First-principles data

Task: estimate the vdW-DF-C09 result for Au₃TiMg₂(110) (space group P4/mmm) (4.5 Å thick film) (remark: doubtful).
Answer: work function Φ 3.78 eV

Q: What does HSE06 give for RuMg₃(100) (space group I4/mmm) (10.2 Å thick film) (remark: doubtful: the cell's symmetry or starting geometry may have kept it from a lower structure)?
A: The work function Φ is 3.76 eV.

Task: estimate the HSE06 result for Ga₄Rh₅Mo(110) (space group P4/mmm) (8.1 Å thick film).
Answer: work function Φ 4.62 eV

Task: estimate the HSE12s result for a film, in (100) orientation, of In₃Y₄Mg (slab thickness ca. 10 Å, Miller indices {110} in the underlying cubic lattice, Pb substitution at the outermost In positions).
Answer: work function Φ 3.70 eV